At the BEEF-vdW level, the (100) surface of Rb2PtTe2 (Immm) (8.0 Å film) (remark: doubtful: it includes the strain energy of another functional's geometry) shows a surface energy γ of 0.61 J m⁻².
At the WC level, the orthorhombic Rb2PdCl3I (110) surface (Amm2) (6.2 Å slab) (remark: doubtful: it includes the strain energy of another functional's geometry) shows a surface energy γ of 0.14 J m⁻².
At the DFT-PBEsol level, the tetragonal SrMg2Zn2 (100) surface (I4/mmm) (11.0 Å slab) shows a surface energy γ of 0.80 J m⁻².
According to DFT-PBEsol, the orthorhombic TaAsTe (100) surface (Immm) (3.6 Å slab) has a surface energy γ of 1.05 J m⁻².
According to r²SCAN+rVV10, the trigonal CaMg2AsSb (11-20) surface (P3m1) (9.0 Å slab) (remark: doubtful: it includes the strain energy of another functional's geometry) has a surface energy γ of 0.86 J m⁻².
According to r²SCAN+D3(BJ)-ATM, the monoclinic In5GaAs2Sb4 (100) surface (C2) (13.4 Å slab) has a surface energy γ of 0.54 J m⁻².
At the optB88-vdW level, the rhombohedral AuAlS2 (10-10) surface (R-3m) (10.2 Å slab) (remark: doubtful: it includes the strain energy of another functional's geometry) shows a surface energy γ of 1.17 J m⁻².
According to optPBE-vdW, the trigonal Ni6Cu3Sn2Sb (10-10) surface (P-3m1) (3.6 Å slab) (remark: doubtful: it includes the strain energy of another functional's geometry) has a surface energy γ of 1.38 J m⁻².
According to DFT-r2SCAN, the L12 YbAl3 (111) surface (9.7 Å slab) (remark: doubtful) has a surface energy γ of 1.37 J m⁻².
According to DFT-r2SCAN, the tetragonal MnPd4 (001) surface (I4/m) (5.9 Å slab) (remark: not the ground state) has a surface energy γ of 1.69 J m⁻².
At the DFT-HSE06 level, the monoclinic NiVO4 (001) surface (C2/m) (12.0 Å slab) (remark: doubtful: it includes the strain energy of another functional's geometry) shows a surface energy γ of 0.19 J m⁻².
According to r²SCAN+rVV10, the (100) surface of CoPt2Cu4 (Immm) (5.3 Å film) (remark: doubtful: it includes the strain energy of another functional's geometry) has a surface energy γ of 2.28 J m⁻².
At the DFT-r2SCAN level, the hexagonal CsNiI3 (10-10) surface (P63/mmc) (13.7 Å slab) (remark: not the ground state) shows a surface energy γ of 0.10 J m⁻².
At the optB88-vdW level, the rhombohedral ordered W0.625Mo0.375 (10-10) surface (R32) (8.2 Å slab) (remark: doubtful: it includes the strain energy of another functional's geometry) shows a surface energy γ of 3.58 J m⁻².
At the HSEsol level, the trigonal CdTiTeO6 (11-20) surface (P312) (5.2 Å slab) (remark: doubtful: it includes the strain energy of another functional's geometry) shows a surface energy γ of 1.17 J m⁻².
At the DFT-r2SCAN level, the (100) surface of NbIr2Cu (I4/mmm) (3.9 Å film) shows a surface energy γ of 2.90 J m⁻².
According to DFT-HSE06, the (10-10) surface of TiCu2 (P63/mmc) (8.3 Å film) (remark: doubtful: it includes the strain energy of another functional's geometry) has a surface energy γ of 1.67 J m⁻².
According to SevenNet-0 (machine-learned potential), the hexagonal CaYPd4Al2 (11-20) surface (P-6m2) (6.5 Å slab) has a surface energy γ of 1.02 J m⁻².
At the SCAN+rVV10 level, the tetragonal Fr2SnI4 (100) surface (I4/mmm) (12.3 Å slab) (remark: doubtful: it includes the strain energy of another functional's geometry) shows a surface energy γ of 0.10 J m⁻².
At the DFT-PBEsol level, the rhombohedral BaOsF6 (11-20) surface (R-3) (11.2 Å slab) shows a surface energy γ of 0.19 J m⁻².
At the DFT (LDA) level, the (10-10) surface of ScPt3Al2 (P63/mmc) (11.1 Å film) (remark: doubtful: it includes the strain energy of another functional's geometry) shows a surface energy γ of 2.33 J m⁻².
At the DFT-PBEsol level, the trigonal ordered Hg0.25Zn0.75Se (11-20) surface (P3m1) (8.1 Å slab) shows a surface energy γ of 0.26 J m⁻².
According to DFT-r2SCAN, the orthorhombic Ta3W2C5 (010) surface (Immm) (8.8 Å slab) has a surface energy γ of 1.35 J m⁻².
According to CHGNet 0.3.0 (machine-learned potential), the tetragonal Nb2VAu (110) surface (P4/mmm) (4.6 Å slab) has a surface energy γ of 1.28 J m⁻².